DFT results

CuMg2InS4 (I-42m); r²SCAN+rVV10; volume: 21.7 Å³/atom